| crystal | space group | system | functional | remark | result |
|---|---|---|---|---|---|
| Ti4Si2N3(10-10) slab | P63/mmc | slab: large | RPBE | - | CO adsorption energy (RPBE) -0.85 eV |
| SrLa3Cr4O12 | Cm | (110) surface | RPBE | - | CO adsorption energy (RPBE) -0.47 eV |
| ZrCa2O4(111) slab | Pbam | - | RPBE | - | CO adsorption energy (RPBE) -0.41 eV; H2O adsorption energy (RPBE) -0.63 eV; ΔE_CO* − ΔE_H2O* calculated with RPBE 0.22 eV |
| TlTi6O4N4 | P21/m | (001) surface, slab: large | RPBE | - | CO adsorption energy (RPBE) -0.03 eV |
| Cu3As | I-43d | (110) surface | RPBE | - | CO adsorption energy (RPBE) -0.90 eV |
| Zr2Hf2C2O2N(0001) slab | R-3m | slab: large | RPBE | relaxed again to a c axis 22% longer than its try's | CO adsorption energy (RPBE) -0.01 eV |
| In2Ta3C2(01-12) slab | P-3m1 | slab: large | RPBE | - | CO adsorption energy (RPBE) -1.18 eV |
| In5La2Te2(001) slab | I4/mmm | slab: large | RPBE | - | CO adsorption energy (RPBE) -0.27 eV |